Computed values

r2SCANh gives Ir15Pd2Ag15S32 (#3) an atomic volume of 19 Å³ per atom.
r²SCAN gives Hf3GeSi5 (#63) a ρ × λ of 25.8 10⁻¹⁶ Ω m², a ρλ along the best axis of 19.2 10⁻¹⁶ Ω m², a product of bulk resistivity and mean free path along the least favourable axis of 42.6 10⁻¹⁶ Ω m² and a transport spin polarization (negative if minority spins dominate) of 0.00 %.